DFT results

Formula; Space group; System; Theory; Remark; Result
Ba2CN2Br2; C2/m, monoclinic; -1.5% biaxial (001) strain at constant perpendicular cell length; r2SCAN+D4; -; "strain-induced change in total energy 3.819 meV per atom; mean in-plane normal stress in the tension-positive convention -1.606 GPa"
Ti3Pd5; P4/mmm; +1.6% biaxial strain in the (110) plane, other dimensions held; HSE06; -; "strain-induced change in total energy 9.566 meV per atom; mean in-plane normal stress in the tension-positive convention 5.987 GPa"
hexagonal InGaO3; P6_3/mmc, hexagonal; ε_biax = +1.6% in the (11-20) plane; optPBE-vdW; -; "strain-induced change in total energy 4.516 meV per atom; mean in-plane normal stress in the tension-positive convention 3.971 GPa"
Mo3S3Se2Te; P3m1, trigonal; uniaxial [1-100] strain of +1.6%; r2SCAN+D3(BJ); -; "strain-induced change in total energy 2.699 meV per atom; longitudinal stress in uniaxial tension (+) or compression (−) 2.696 GPa"
HfRuCuSi2; I-4m2; +2.25% biaxial strain in the (001) plane; MACE-MPA-0 (machine-learned potential); -; "strain-induced change in total energy 9.188 meV per atom; mean in-plane normal stress in the tension-positive convention 4.191 GPa"
ordered Sn0.25Si0.75; P3m1, trigonal; ε_biax = +0.75% in the (0001) plane; GFN1-xTB (tight binding); -; "strain-induced change in total energy 1.105 meV per atom; mean in-plane normal stress in the tension-positive convention 1.018 GPa"
ordered Sc0.5Al0.5N; P4/mmm, tetragonal; ε_biax = +2.4% in the (001) plane; GGA-PBEsol; -; "strain-induced change in total energy 14.75 meV per atom; mean in-plane normal stress in the tension-positive convention 9.541 GPa"
MoN2 (molybdenum dinitride); P-6m2, hexagonal; ε_biax = -2% in the (0001) plane; B1WC; -; "strain-induced change in total energy 17.83 meV per atom; mean in-plane normal stress in the tension-positive convention -15.45 GPa"
zinc-blende mercury selenide; F-43m, cubic; ε_biax = -2% in the (110) plane; GGA-PBEsol; -; "strain-induced change in total energy 5.346 meV per atom; mean in-plane normal stress in the tension-positive convention -1.488 GPa"
ZnN6; P21/c; +0.75% uniaxial strain along [010]; rVV10; -; "strain-induced change in total energy 0.055 meV per atom; longitudinal stress in uniaxial tension (+) or compression (−) 0.164 GPa"
IO2F (iodyl fluoride); Cc, monoclinic; ε_biax = +1% in the (010) plane; r2SCAN+D3(BJ); doubtful: it relaxed to a cell whose proportions differ from the given one's by over 8%; "strain-induced change in total energy 0.386 meV per atom; mean in-plane normal stress in the tension-positive convention 0.385 GPa"
Li2CdSnS4; I-42m, tetragonal; ε_biax = -1.5% in the (001) plane; MACE-MPA-0+D3(BJ) (machine-learned potential); -; "strain-induced change in total energy 1.625 meV per atom; mean in-plane normal stress in the tension-positive convention -0.808 GPa"
CsKSb2SSe3; P1; -2.25% biaxial strain in the (001) plane, other dimensions held; r²SCAN; -; "strain-induced change in total energy 2.914 meV per atom; mean in-plane normal stress in the tension-positive convention -0.595 GPa"
ZnMoO4; P2/c; -1.5% uniaxial strain along [001]; r²SCAN; -; "strain-induced change in total energy 1.533 meV per atom; longitudinal stress in uniaxial tension (+) or compression (−) -2.994 GPa"
fluorite-type PtAl2; Fm-3m; -2.4% uniaxial strain along [111]; SevenNet-l3i5 (machine-learned potential); -; "strain-induced change in total energy 1.837 meV per atom; longitudinal stress in uniaxial tension (+) or compression (−) -1.467 GPa"
BaAuIn3; I4mm, tetragonal; ε_biax = +1% in the (110) plane; PET-MAD-S 1.6 (machine-learned potential); -; "strain-induced change in total energy 1.384 meV per atom; mean in-plane normal stress in the tension-positive convention 0.799 GPa"